Computed values

* InRhMg3 (No. 12): r2SCAN unscreened Drude plasma energy 4.18 eV, smallest principal value of unscreened ħω_p 3.59 eV, energy of the lowest plasmon mode 11.59 eV, localized surface plasmon resonance quality factor −ε_1/ε_2 at 633 nm 0.16, solar absorptance of an opaque sample 37 %, luminous transmittance of a 10 nm thick film 25 %
* AgMnIO6 (P312): r2SCAN zz component of the I electric-field-gradient tensor in its principal axis system 3.16 ×10²¹ V/m², η_Q(I) 0.07, absolute value of the nuclear quadrupole coupling constant of iodine 52.6 MHz, highest nuclear quadrupole resonance frequency of iodine 15.8 MHz, zz component of the O electric-field-gradient tensor in its principal axis system 12.0 ×10²¹ V/m², η_Q(O) 0.89